When orthorhombic InAl₃P₃As (Amm2) is calculated with MACE-MPA-0+D3(BJ) (machine-learned potential), the cell volume per atom is 22.0 Å^3/atom.